Calculated properties

| formula | symmetry | method | remark | result |
|---|---|---|---|---|
| Y3InO6 | R-3, no. 148 | DFT-r2SCAN | - | percentage lattice strain Δa/a at 1% volume dilatation 0.30; percentage change in lattice constant c for a volume change of 1% 0.40 |
| BaGa2As2 | P2_1/c, no. 14 | r2SCAN+rVV10 | - | percentage lattice strain Δa/a at 1% volume dilatation 0.43; Δb/b (%) per 1% ΔV/V 0.40; percentage change in lattice constant c for a volume change of 1% 0.15 |
| ordered In0.25Ga0.75N | Cm, no. 8 | DFT-r2SCAN | - | percentage lattice strain Δa/a at 1% volume dilatation 0.33; Δb/b (%) per 1% ΔV/V 0.35; percentage change in lattice constant c for a volume change of 1% 0.33 |
| TbCoO3 | Pnma | r2SCAN+U | - | percentage lattice strain Δa/a at 1% volume dilatation 0.40; Δb/b (%) per 1% ΔV/V 0.29; percentage change in lattice constant c for a volume change of 1% 0.31 |
| Pt2Te3 | R-3m | r2SCAN+rVV10 | - | percentage lattice strain Δa/a at 1% volume dilatation 0.10; percentage change in lattice constant c for a volume change of 1% 0.80 |
| Ca3VN3 | Cmcm | DFT-r2SCAN | - | percentage lattice strain Δa/a at 1% volume dilatation 0.31; Δb/b (%) per 1% ΔV/V 0.35; percentage change in lattice constant c for a volume change of 1% 0.34 |
| Pt3Si | C2/m, no. 12 | DFT-r2SCAN | - | percentage lattice strain Δa/a at 1% volume dilatation 0.17; Δb/b (%) per 1% ΔV/V 0.40; percentage change in lattice constant c for a volume change of 1% 0.28 |
| orthorhombic calcium manganite | - | r2SCAN+U | - | percentage lattice strain Δa/a at 1% volume dilatation 0.36; Δb/b (%) per 1% ΔV/V 0.33; percentage change in lattice constant c for a volume change of 1% 0.31 |
| hexagonal iron germanide | P6/mmm, no. 191 | DFT-r2SCAN | - | percentage lattice strain Δa/a at 1% volume dilatation 0.33; percentage change in lattice constant c for a volume change of 1% 0.33 |
| ruthenium dioxide (RuO2) | P4_2/mnm, no. 136 | DFT-r2SCAN | - | percentage lattice strain Δa/a at 1% volume dilatation 0.41; percentage change in lattice constant c for a volume change of 1% 0.18 |
| ordered MoSe1.5S0.5 | P-6m2, no. 187 | r2SCAN+rVV10 | - | percentage lattice strain Δa/a at 1% volume dilatation 0.13; percentage change in lattice constant c for a volume change of 1% 0.75 |
| Ti5Ge3 | P6_3/mcm, no. 193 | DFT-r2SCAN | - | percentage lattice strain Δa/a at 1% volume dilatation 0.30; percentage change in lattice constant c for a volume change of 1% 0.39 |
| YGa2 | P6/mmm | DFT-r2SCAN | - | percentage lattice strain Δa/a at 1% volume dilatation 0.26; percentage change in lattice constant c for a volume change of 1% 0.49 |
| Mg3In | P63/mmc | DFT-r2SCAN | - | percentage lattice strain Δa/a at 1% volume dilatation 0.32; percentage change in lattice constant c for a volume change of 1% 0.36 |
| wurtzite ZnO | P63mc | DFT-r2SCAN | - | percentage lattice strain Δa/a at 1% volume dilatation 0.33; percentage change in lattice constant c for a volume change of 1% 0.34 |
| ThAl4C4 | I4/m, no. 87 | DFT-r2SCAN | - | percentage lattice strain Δa/a at 1% volume dilatation 0.35; percentage change in lattice constant c for a volume change of 1% 0.30 |
| Sc2TiO5 | Cmc2_1, no. 36 | DFT-r2SCAN | - | percentage lattice strain Δa/a at 1% volume dilatation 0.29; Δb/b (%) per 1% ΔV/V 0.32; percentage change in lattice constant c for a volume change of 1% 0.39 |
| Ba7Ir6O19 | C2/m, no. 12 | DFT-r2SCAN | In frozen waves, with the same functional and other k-points, the mode nearest to the one at 101i cm⁻¹ lies at 73i, so that frequency is doubtful | percentage lattice strain Δa/a at 1% volume dilatation 0.26; Δb/b (%) per 1% ΔV/V 0.35; percentage change in lattice constant c for a volume change of 1% 0.35 |
| thortveitite-type lutetium pyrosilicate | - | DFT-r2SCAN | - | percentage lattice strain Δa/a at 1% volume dilatation 0.22; Δb/b (%) per 1% ΔV/V 0.46; percentage change in lattice constant c for a volume change of 1% 0.35 |
| PrFeGe3 | I4mm | DFT-r2SCAN | - | percentage lattice strain Δa/a at 1% volume dilatation 0.35; percentage change in lattice constant c for a volume change of 1% 0.29 |
| ordered Mg0.4Cd0.6Se | I-4m2, no. 119 | r2SCAN+rVV10 | - | percentage lattice strain Δa/a at 1% volume dilatation 0.32; percentage change in lattice constant c for a volume change of 1% 0.36 |
| Sr2Mg(BO3)2 | C2/m, no. 12 | DFT-r2SCAN | - | percentage lattice strain Δa/a at 1% volume dilatation 0.24; Δb/b (%) per 1% ΔV/V 0.19; percentage change in lattice constant c for a volume change of 1% 0.55 |
| Ca2CdAs2 | Cmc2_1, no. 36 | r2SCAN+rVV10 | - | percentage lattice strain Δa/a at 1% volume dilatation 0.16; Δb/b (%) per 1% ΔV/V 0.20; percentage change in lattice constant c for a volume change of 1% 0.64 |
| Pb3Mn5V2O16 | P-3m1, no. 164 | r2SCAN+U | - | percentage lattice strain Δa/a at 1% volume dilatation 0.31; percentage change in lattice constant c for a volume change of 1% 0.38 |